Ag2Sn, (100) slab, approx. thickness 7 Å, In instead of the outermost Sn by GGA-PBEsol (remark: doubtful) => DOS within ~0.2 eV of EF 0.425 states/eV per atom
FeRh2S4 in I41/amd, Cr substituting for Fe, 1 in 4 by GGA-PBEsol (remark: doubtful) => DOS within ~0.4 eV of EF 0.516 states/eV per atom, electron spin polarization in an energy window around EF 20.36 %, total spin moment per cell 0.251 μ_B, maximum site-projected spin moment 2.192 μ_B